According to mBJ, rhombohedral carbon dioxide (R-3c) (under an applied pressure of 1 GPa) has a computed band gap of 9.62 eV.
According to HSE06, rhombohedral Cd1 Mg1 Se1 Te1 (R3m) (biaxial ε_∥ = +1%, (10-10) plane) has a computed band gap of 1.70 eV.
At the HSE06 level, monoclinic Ba2 O7 Sb2 (C2/m) (with the lattice vectors of Ba2As2O7) shows a computed band gap of 4.24 eV.
At the SevenNet-l3i5 (machine-learned potential) level, Rh3Pt2Ni (P3m1) (remark: not the ground state; without LO-TO splitting) shows a top optical phonon of 283 cm⁻¹.
According to r2SCAN, monoclinic As1 Bi3 S3 (P21/m) has a bulk modulus of 26 GPa.
At the BEEF-vdW level, Na2PbI4 (Imma) shows a volume of 40.5 Å³ per atom.
At the SevenNet-0 (machine-learned potential) level, orthorhombic Cr-Au compound Cr3Au (Cmmm) (remark: not the ground state) shows a volume of 13.1 Å³ per atom.
According to SevenNet-l3i5 (machine-learned potential), orthorhombic ScIn2Se4 (scandium indium selenide) (Imma) (remark: without LO-TO splitting) has a top optical phonon of 204 cm⁻¹.